Calculated properties

Compound  Symmetry  Case  experimental value  Method  Remark  Result
cadmium zinc sulfide (CdZnS$_2$)  P6$_3$mc  ordering with P3m1 symmetry, 50% of pairs unlike  -  DFT (PBE)  -  energy relative to the P3m1 ordering with 25% unlike pairs -0.128 meV per atom
magnesium manganese oxide (Mg$_3$Mn$_4$O$_7$)  Immm  -3.6% (100) biaxial strain, out-of-plane dimension fixed  -  DFT (PBEsol)  -  mean nearest-neighbour distance 2.054 Å; minimum distance from Mg to its nearest neighbors 2.053 Å; longest Mg bond length in the first coordination shell 2.135 Å
barium zirconium niobium oxide (Ba$_2$ZrNbO$_6$)  P4/mmm  -  -  r2SCAN meta-GGA  -  average DOS within approximately ±0.2 eV of the Fermi level 0.242 states/eV per atom
cubic perovskite CsPbI$_3$  -  -  -  DFT (PBE)  -  polycrystalline shear modulus in the Voigt-Reuss-Hill approximation 6.58 GPa; Hill Young's modulus E$_H$ 17.20 GPa; single-crystal elastic constant C11 35.02 GPa; single-crystal elastic constant C12 4.70 GPa; single-crystal elastic constant C44 3.47 GPa
intermetallic Mn$_3$Ni$_6$InGa$_2$  P$\bar{3}$m1  -  -  DFT (PBE)  -  average volume per atom 12.8 Å³/atom
lead tin carbide (PbSn$_5$C$_6$)  P3m1  -  -  r²SCAN+D3(BJ)  -  m$_e$* 0.06 m₀
BCT-ZnO  -  -  -  r2SCAN meta-GGA  doubtful: it includes the strain energy of another functional's geometry  energy relative to zinc blende 22.66 meV per atom
sodium lithium vanadium oxide (NaLiV$_2$O$_6$)  C2/c  +2% (001) biaxial strain, out-of-plane dimension fixed  -  DFT (PBEsol)  -  E$_{strain}$ 1.361 meV per atom; mean biaxial stress (tension positive) 1.126 GPa
intermetallic Ir$_3$Cu$_5$  Cmm2  at the lattice parameters of Ir$_3$Co$_5$  -  PW91  -  calculated E$_{gap}$ 0.00 eV
thallium gallium phosphide (TlGa$_2$P$_3$)  I$\bar{4}$m2  at the lattice parameters of TlIn$_2$P$_3$  -  HSE03  -  calculated E$_{gap}$ 0.00 eV
In$_2$Ga$_2$As$_3$Sb  R3m  uniaxial [0001] strain of -1.5%  -  DFT (PBEsol)  -  lattice parameter a 4.243 Å; length of lattice vector c 41.12 Å; theoretical density 5.561 g/cm3; mean nearest-neighbour distance 2.532 Å; minimum distance from As to its nearest neighbors 2.445 Å; longest As bond length in the first coordination shell 2.605 Å
bismuth gallium indium oxide (Bi$_2$GaInO$_6$)  P$\bar{6}$m2  -  -  MACE-MPA-0 (machine-learned potential)  -  formation energy -1.57 eV per atom
rubidium chloride (RbCl)  Pm$\bar{3}$m  (110) biaxial strain, ε = +1%  -  DFT (PBE)  -  E$_{strain}$ 0.596 meV per atom; mean biaxial stress (tension positive) 0.290 GPa
lithium tantalum niobium oxide (Li$_2$TaNbO$_6$)  R3  uniaxial [11$\bar{2}$0] strain of +1.2%  -  DFT (PBEsol)  -  average volume per atom 10.6 Å³/atom
chalcopyrite CuInSe$_2$  I$\bar{4}$2d  uniaxial [110] strain of +1.5%  -  DFT (PBE)  -  E$_{strain}$ 0.988 meV per atom; uniaxial stress σ (positive in tension) 0.877 GPa
PbSi3C4  Amm2  -  -  DFT (PBEsol)  -  calculated E$_{gap}$ 0.55 eV
lanthanum bismuth chromium oxide (LaBiCr$_2$O$_6$)  R3  under 5 GPa  -  r2SCAN meta-GGA  -  hole effective mass m$_h$* harmonically averaged over directions 3.500 m₀; largest single-site spin moment (m$_{max}$) 2.754 μB
PtFe  Pm-3m  -  PtFe (L1_0, P4/mmm): saturation moment per atom = 1.7 μB (approximate value, magnetometry)  DFT-LDA  not the ground state  total magnetic moment per atom 1.64 Bohr magnetons per atom
scandium indium aluminum nitride (ScIn$_2$AlN$_4$)  Cmmm  -  -  vdW-DF-cx  without LO-TO splitting  highest-frequency Γ mode without LO–TO splitting 640 cm^-1
orthorhombic CrB  -  (001) biaxial strain, ε = -1.6%  -  SevenNet-l3i5 (machine-learned potential)  -  E$_{strain}$ 6.448 meV per atom; mean biaxial stress (tension positive) -7.825 GPa
barium tin oxide (BaSnO$_2$)  P4mm  -  -  rev-vdW-DF2  -  single-crystal elastic constant C13 49.16 GPa; single-crystal elastic constant C33 52.56 GPa; single-crystal elastic constant C44 36.27 GPa; Poisson's ratio (Voigt–Reuss–Hill average) 0.305
calcium zinc oxide (Ca$_3$ZnO$_4$)  Pm$\bar{3}$m  -  -  SCAN  -  average volume per atom 12.8 Å³/atom
CoPdSi2  P21  -  -  MACE-MPA-0 (machine-learned potential)  -  K$_0$ 197 GPa
Zn$_2$GeP$_2$I$_2$  C2  -  -  PET-OMat-S+D3(BJ) (machine-learned potential)  without LO-TO splitting  highest-frequency Γ mode without LO–TO splitting 382 cm^-1
willemite-II Si$_3$N$_4$  -  (111) biaxial strain, ε = +1%  -  SevenNet-l3i5+D3(BJ) (machine-learned potential)  -  E$_{strain}$ 3.610 meV per atom; mean biaxial stress (tension positive) 5.955 GPa
titanium tantalum carbide (TiTaC$_2$)  R$\bar{3}$m  -  -  RPBE  -  average DOS within approximately ±0.4 eV of the Fermi level 0.288 states/eV per atom
Th2Zn17  R-3m  -  -  MACE-MPA-0 (machine-learned potential)  -  polycrystalline shear modulus in the Voigt-Reuss-Hill approximation 48.45 GPa; Hill Young's modulus E$_H$ 123.5 GPa; single-crystal elastic constant C11 155.6 GPa; single-crystal elastic constant C12 62.21 GPa; single-crystal elastic constant C13 55.05 GPa; single-crystal elastic constant C33 166.9 GPa
scandium indium aluminum nitride (Sc$_2$InAlN$_4$)  Pmmm  (001) biaxial strain, ε = +0.75%  -  DFT (PBEsol)  -  average volume per atom 11.0 Å³/atom
Ni2WO6  P42/mnm  -  -  r2SCAN meta-GGA  -  largest single-site spin moment (m$_{max}$) 1.070 μB
GeSnN$_2$  R$\bar{3}$m  under 2.5 GPa  -  DFT (PBE)  -  average volume per atom 12.9 Å³/atom
barium tin titanium oxide (BaSnTi$_2$O$_6$)  Amm2  -  -  SevenNet-l3i5 (machine-learned potential)  without LO-TO splitting  highest-frequency Γ mode without LO–TO splitting 625 cm^-1
Mg5ZnO6  Cmmm  at 2.5 GPa  -  DFT (PBEsol)  -  hole effective mass m$_h$* harmonically averaged over directions 0.815 m₀